First-principles data

As measured, SnO (P4/nmm) has a band gap of 0.7 eV (indirect, approximate). Within r2SCAN+rVV10, α-SnO [P4/nmm] is found to have a theoretical band gap of 0.00 eV. Within LAK, In2GaAlSe6 [P-6m2] (remark: doubtful: so small a gap may close between the k-points) is found to have a theoretical band gap of 0.02 eV. Within HSE06@PBE, a two-dimensional crystal of BiSbSe₃ is found to have a theoretical band gap of 1.09 eV. Within GW (G0W0 from PBE), AlBN₂ [Cm] ((001)-plane biaxial strain: +1%) is found to have a theoretical band gap of 3.67 eV.